DFT results

(101)-oriented alpha-cristobalite SiO2 with 4.9 Q3 Si-OH surface sites per nm², gain peak (mostly the O-H stretch of OH bonded to Si) in the infrared difference spectrum (after less before, reacting groups only, field normal to the surface, 20 cm-1 line width) of the step O-HfCl3* + tBuOH → O-HfCl2(OtBu)* + HCl (earlier: HfCl4 binds at O-H and loses Cl as HCl), 1.6 nm² surface cell / r2SCAN+rVV10 (remark: not checked against measurements; the product may have lower forms) / IR intensity gained per cell (single-line equivalent at equal height) 4.7 km/mol
4H-SiC(0001) slab with one OH adsorbed on every first-layer Si atom, gain peak (mostly the O-H stretch of hydrogen-bonded OH bonded to Si; the lower in wavenumber of 2 such) in the infrared difference spectrum (after less before, reacting groups only, field normal to the surface, 20 cm-1 line width) of the step O-H* + Hf(NMe2)4 → O-Hf(NMe2)3* + HNMe2, 1.0 nm² surface cell / r2SCAN+rVV10 (remark: not checked against measurements; an idealized termination; the product may have lower forms) / IR intensity gained per cell (single-line equivalent at equal height) 640 km/mol
Si(100)-(2×1), with one H on each dimer atom, gain peak (mostly the symmetric C-H stretch of CH3 bonded to C) in the infrared difference spectrum (after less before, reacting groups only, field normal to the surface, 20 cm-1 line width) of the step Si-H* + Ir(acac)3 → Si-Ir(acac)2* + Hacac, 1.2 nm² cell / r2SCAN+rVV10 (remark: not checked against measurements; the product may have lower forms) / IR intensity gained per cell (single-line equivalent at equal height) 4.5 km/mol
β-Si3N4(0001) with NH2 and NH coverages of 6.0 and 6.0 nm⁻², gain peak (mostly the N-H stretch of weakly hydrogen-bonded NH2 bonded to Hf and Si; the lower in wavenumber of 2 such) in the infrared difference spectrum (after less before, reacting groups only, field normal to the surface, 20 cm-1 line width) of the step N-H* + HfI4 → N-HfI3* + HI, 1.5 nm² surface cell / r2SCAN+rVV10 (remark: not checked against measurements; the product may have lower forms) / IR intensity gained per cell (single-line equivalent at equal height) 40 km/mol
a-InGaZnO4 (6.9 OH/nm²), gain peak (mostly the symmetric C-H stretch of CH3 bonded to Al) in the infrared difference spectrum (after less before, reacting groups only, field normal to the surface, 20 cm-1 line width) of the step O-H* + AlMe3 → O-AlMe2* + CH4, 1.2 nm² surface cell / r2SCAN+rVV10 (remark: not checked against measurements; one small patch, and a learned potential made the glass; the product may have lower forms) / IR intensity gained per cell (single-line equivalent at equal height) 5.5 km/mol
bare rhodium (111) substrate, gain peak (mostly the umbrella of CH3 bonded to two Rh) in the infrared difference spectrum (after less before, reacting groups only, field normal to the surface, 20 cm-1 line width) of the step AlMe3 → AlMe2* + Me*, 1.0 nm² surface cell / r2SCAN+rVV10 (remark: not checked against measurements; the product may have lower forms) / IR intensity gained per cell (single-line equivalent at equal height) 1.0 km/mol
bare ruthenium (0001) substrate, gain peak (mostly the C-O stretch of O bonded to C and Ru) in the infrared difference spectrum (after less before, reacting groups only, field normal to the surface, 20 cm-1 line width) of the step W(CO)5* → W(CO)4* + CO* (earlier: W(CO)6 dissociates at its bond to CO), 1.0 nm² surface cell / r2SCAN+rVV10 (remark: not checked against measurements; the product may have lower forms) / IR intensity gained per cell (single-line equivalent at equal height) 5.0 km/mol
(-111) facet of monoclinic HfO2 hydroxylated to 2.3 terminal and 2.3 bridging OH sites per nm², gain peak (mostly the umbrella of CH3 bonded to Al and Hf) in the infrared difference spectrum (after less before, reacting groups only, field normal to the surface, 20 cm-1 line width) of the step O-H* + AlMe3 → O-AlMe2* + CH4, 1.3 nm² surface cell / r2SCAN+rVV10 (remark: not checked against measurements; the product may have lower forms) / IR intensity gained per cell (single-line equivalent at equal height) 2.2 km/mol